First-principles data

Calculations on HfTa2O7 (hafnium tantalum oxide) in Pnma with HSE yield a calculated smallest direct gap of 4.76 eV.

With HSE, we obtain for Bi4ThO12 (bismuth thorium oxide) in P-31m a calculated band gap of 2.6 eV.